{"formula": "KBiTe2", "sg": "R-3m", "xc": "DFT (PBE)", "enthalpy of formation [eV per atom]": -0.6}
{"formula": "monoclinic VTe2", "sg": "#12", "xc": "DFT (r2SCAN)", "remark": "the magnetic order is undecided", "magnetic moment [μB/atom]": 0.4}
{"formula": "tetragonal UNSe", "sg": "#129", "xc": "DFT (PBE)", "magnetic moment [μB/atom]": 0.3}
{"formula": "rhombohedral V2SrBa2O8", "sg": "#160", "xc": "derived from the RPA on formation and cohesion (on PBEsol's orbitals)", "RPA formation energy per O atom [eV]": -4.88}